Crystal; Case; Functional; Remark; Energy of mixing from GaS and GaTe as such sheets [meV/atom]
Ga2TeS; sheet; CHGNet 0.3.0 (machine-learned potential); -; 18.19
Ga4Te3S; sheet; CHGNet 0.3.0 (machine-learned potential); -; 16.47
Ga6TeS5; sheet; PBE+D3; doubtful: it includes the strain energy of another functional's geometry; 13.65